DFT results

| crystal | case | method | remark | result |
|---|---|---|---|---|
| interfacial diffusion of Si at the Rh(111)/TaN(0001) coincidence interface with Ta-terminated WC-type TaN | matched at 16:13 surface cells, rotated by 13.9°, TaN strained by 1.5% and 1.5% | RPBE | the same calculation in r2SCAN missed its lab check; an idealized interface | energy of substitutional Si relative to the lowest-energy Si configuration there 0.00 eV |
| interfacial diffusion of Si at the Mo(110)/TaN(0001) coincidence interface with Ta-terminated WC-type TaN | matched at 15:14 surface cells, rotated by 0.4°, TaN strained by 1.4% and -0.7% | r2SCAN | this method missed its lab check; an idealized interface | energy of substitutional Si relative to the lowest-energy Si configuration there 0.00 eV; energy of the Si–vacancy complex on Mo sites above the most stable Si configuration there 2.71 eV; energy of the Si interstitial/interstitialcy relative to the lowest-energy Si configuration there 2.98 eV |
| silicon diffusion in bulk body-centered cubic tungsten | - | r2SCAN | this method missed its lab check | energy of substitutional Si relative to the lowest-energy Si configuration there 0.00 eV; energy of the Si–vacancy complex on W sites above the most stable Si configuration there 3.23 eV |